With r2SCAN+rVV10, we obtain for a free-standing (100) film of 6 cation layers cut from polar orthorhombic (Pca21) Hf0.5Zr0.5O2 (polar axis c, Hf and Zr in alternate planes, 1×2 cell, bare, doped with 1 N for O and 1 F for O per 51 Å² cell, dopants in the outermost cation layer at the face with the lower vacuum level before doping) (remark: not checked against measurements; the doped film is only metastable) a minimum N–F distance of 3.37 Å and an average change in host bond vectors far from the dopant sites of 0.01 Å.